Compound  Case  Functional  Remark  Segregation energy at the most favourable site relative to the corresponding bulk CoSi2 site, negative if bound [eV]
Si substituting for Co at the Σ9 (221)[1-10] symmetric tilt grain boundary in fluorite CoSi2  0.79 solute atoms per nm²  RPBE  not checked against measurements  -0.21